Calculated properties

compound & space group & case & method & remark & result & experimental value \\
\hline
Ni3In2Sb2 & C2/m & - & PBE & - & minimum first-shell distance around Ni 2.623 Å; maximum first-shell bond length around nickel 2.770 Å & - \\
LaBiRu2O6 & R3 & - & MACE-MPA-0 (machine-learned potential) & without LO-TO splitting & highest optical phonon frequency at Γ 474 1/cm & - \\
cubic diamond (C) & - & - & LDA (VWN) & doubtful: it includes the strain energy of another functional's geometry & ΔE relative to P63/mmc -10.65 meV/atom & - \\
rhombohedral CoNi$_{3}$Si$_{4}$ & R3, no. 146 & -3% biaxial strain in the (0001) plane & PBE & - & lattice parameter a 6.170 Å; unit-cell parameter c 7.957 Å; crystallographic density D$_{x}$ 6.597 g cm⁻³; mean nearest-neighbour (NN) spacing 2.328 Å; minimum first-shell distance around Ni 2.319 Å; maximum first-shell bond length around nickel 2.830 Å & - \\
LaAgPb5 & P4/mmm & -0.75% biaxial strain in the (001) plane & PBEsol & - & mean atomic volume 28.5 A^3/atom & - \\
cubic Ni & Fm$\bar{3}$m, no. 225 & - & r2SCAN & - & density of states within about 0.2 eV of the Fermi energy 1.248 states/eV per atom; average v$_{F}$ 3.519 10⁵ m/s; spin polarization near the Fermi level -77.07 %; Voigt–Reuss–Hill shear modulus 109.2 GPa; modulus of elasticity (Hill average) 280.8 GPa; elastic constant C$_{11}$ 311.7 GPa & shear modulus 76 GPa (electroformed), Young's modulus 215 GPa (99% Ni), C11 250 GPa (298 K) \\
Al3As2Sb & P3m1 & +1.5% biaxial strain in the (10-10) plane & PBEsol & - & electron band mass 0.09 m0 & - \\
orthorhombic Na$_{3}$B$_{2}$Ta$_{2}$NbO$_{12}$ & Amm2, no. 38 & - & rSCAN & - & calculated bandgap energy 2.67 eV & - \\
PtZrTiS$_{6}$ & - & nanosheet, +1.5% biaxial strain in its plane & RPBE & - & calculated bandgap energy 1.00 eV & - \\
TaWS2Se2 & - & sheet, +1.6% uniaxial strain in its plane, at right angles to a shortest lattice vector, other dimensions held & PBE & - & density of states within about 0.2 eV of the Fermi energy 0.431 states/eV per atom; strain energy 2.877 meV/atom; uniaxial stress (tension positive) 1.861 N/m & - \\
rhombohedral Mg$_{5}$ZnS$_{6}$ & R3, no. 146 & - & PBE & without LO-TO splitting & highest optical phonon frequency at Γ 342 1/cm & - \\
cubic AgAl$_{5}$S$_{8}$ & F$\bar{4}$3m, no. 216 & at 3 GPa & PBE & - & mean atomic volume 18.3 A^3/atom & - \\
hexagonal LuAlO$_{3}$ & P6$_{3}$/mmc, no. 194 & -0.5% biaxial strain in the (10-10) plane & r2SCAN & - & calculated lowest direct bandgap 4.585 eV & - \\
monoclinic MoSeO$_{4}$ & P2/m, no. 10 & at 7.5 GPa & LDA & - & total magnetic moment per atom 0.00 μB per atom & - \\
orthorhombic KNaMn$_{4}$O$_{8}$ & Pmmn, no. 59 & - & PBE+U & - & lattice parameter a 5.799 Å; cell parameter along the b axis 12.21 Å; unit-cell parameter c 5.324 Å & - \\
LiGa & Fd-3m & - & r2SCAN & - & compression modulus 50 GPa & - \\
TaWCo3Cu & R3m & +1% biaxial strain in the (0001) plane, other dimensions held & r2SCAN & - & density of states within about 0.2 eV of the Fermi energy 1.255 states/eV per atom & - \\
monoclinic Pt$_{2}$GeSi & Pm, no. 6 & at 2 GPa & PBEsol & - & density of states within about 0.4 eV of the Fermi energy 0.255 states/eV per atom & - \\
orthorhombic TbMn$_{2}$S$_{4}$ & Cccm, no. 66 & - & PBE & - & mean atomic volume 20.1 A^3/atom & - \\
Zn$_{3}$GeSe$_{4}$ & - & nanosheet & MACE-MPA-0 (machine-learned potential) & - & formation energy -0.16 eV per atom & - \\
Ge3Si3N8 & R3 & - & PBE & doubtful & m$_{h}$* (harmonic average over directions) 1.479 m0 & - \\
GeSi3 & P21/m & - & LDA & - & calculated bandgap energy 0.22 eV & - \\
MgGa2GeN4 & I-4 & +1.5% biaxial strain in the (001) plane & HSE06@PBE & - & calculated lowest direct bandgap 3.158 eV & - \\
trigonal CdZnTe$_{2}$ & P3m1, no. 156 & - & PBEsol & - & crystallographic density D$_{x}$ 5.846 g cm⁻³; mean nearest-neighbour (NN) spacing 2.673 Å; lattice parameter a 4.410 Å; unit-cell parameter c 7.302 Å; mean Te-site bond distance (CN = 4) 2.716 Å & - \\